* Y3AlSi3 (#63): r²SCAN nearest neighbours (Si–Si) 2.43 Å, nearest neighbours (Al–Si) 2.65 Å, nearest neighbours (Y–Si) 2.97 Å
* Li2CaThTe4 (#10): HSE theoretical least direct gap 1.51 eV, theoretical band gap with spin-orbit coupling 1.30 eV, theoretical least direct gap with spin-orbit coupling 1.30 eV
* La2Pd3InGe4 (P-4m2): r²SCAN permittivity at 633 nm (ε1) 5.0, permittivity at 633 nm (ε2) 17
* PdCu4Au (#216): r²SCAN volume 13.0 Å³/atom
* V9O17 (#1): r²SCAN+U nearest neighbours (V–O) 1.71 Å
* AgNiS2 (#166): r²SCAN volume 17.8 Å³/atom
* Y8ZnTe4S3 (#166): r²SCAN+rVV10 quadrupole coupling size (S) 1.94 MHz, highest NQR line (S) 1.05 MHz
* Hf3Mn2Co7 (R-3m): r²SCAN mean Bader charge (Hf) 1.48 e, mean Bader charge (Mn) 0.02 e, mean Bader charge (Co) -0.64 e
* LaRhAl6 (P4/mmm): r²SCAN resistivity times mean free path along worst axis 26.1 ×10⁻¹⁶ Ω m²
* Cs6Fe2O5 (#8): r²SCAN+U+rVV10 gap slope with pressure 126 meV/GPa, theoretical gap slope with log volume -4.02 eV, theoretical least direct gap slope with log volume -3.98 eV, log moment slope with log volume 0.12, hydrostatic bulk modulus 32.0 GPa
* La10Ga5Cl4 (#140): r²SCAN+rVV10 elastic constant (C11) 87.7 GPa, elastic constant (C12) 28.9 GPa, elastic constant (C13) 30.3 GPa, elastic constant (C33) 79.0 GPa, elastic constant (C44) 13.6 GPa, elastic constant (C66) 31.0 GPa
* RaAsF (Cmcm): r²SCAN+rVV10 mean Bader charge (Ra) 1.57 e, mean Bader charge (As) -0.70 e, mean Bader charge (F) -0.88 e
* ZrTa2C (#65): r²SCAN nearest neighbours (Ta–C) 2.14 Å, nearest neighbours (Zr–C) 2.42 Å
* LaRuGa5 (#123): r²SCAN (remark: metallic, and in good metals electrons carry most of the heat) electronic thermal conductivity by Wiedemann Franz at 300 K 26 W/(m K), bulk over shear modulus 1.61, longitudinal sound speed 4.73 km/s, transverse sound speed 2.76 km/s, mean sound speed 3.06 km/s, Debye temperature 338 K, minimum lattice thermal conductivity 0.79 W/(m K)
* Ti4Pd2N (#227): r²SCAN energy of formation -0.94 eV/atom
* BaCoWO6 (#5): HSE sizes of the largest moments within atomic spheres (Co) 1.00 μB
* C18H20CoN4O6 (#2): r²SCAN+rVV10 distance to the next valence band of its spin 0.10 eV, distance to the valence top of the other spin 0.32 eV
* Sr2GeSe2S2 (#11): r²SCAN+rVV10 theoretical band gap 2.01 eV
* LaIrSiP (P4/nmm): r²SCAN states at Fermi level with spin-orbit coupling 0.34 per eV per atom, cohesive energy with spin-orbit coupling 5.87 eV/atom
* C10H8BiCl3N2 (P-1): r²SCAN+rVV10 elastic constant (C11) 47.8 GPa, elastic constant (C12) 43.8 GPa, elastic constant (C13) 5.7 GPa, elastic constant (C22) 52.8 GPa, elastic constant (C23) 6.2 GPa, elastic constant (C33) 17.8 GPa
* C18H30CdN4O6S2 (#2): r²SCAN+rVV10 nearest neighbours (N–H) 1.02 Å, nearest neighbours (H–C) 1.08 Å, nearest neighbours (C–C) 1.37 Å, nearest neighbours (O–S) 1.46 Å, nearest neighbours (Cd–O) 2.35 Å
* Cs3Fe2Cl8 (#12): HSE sizes of the largest moments within atomic spheres (Fe) 3.75 μB
* K2MnNb6Cl18 (R-3): r²SCAN+U electrons per atom (filled shells, Cl 3p) 5.4, band centre from the valence band top (filled shells, Cl 3p) -4.30 eV
* La3Ti4O12 (#62): r²SCAN+U electron mass (along b) 2.1 m_e, electron mass (along a) 2.3 m_e, electron mass (along c) 3.6 m_e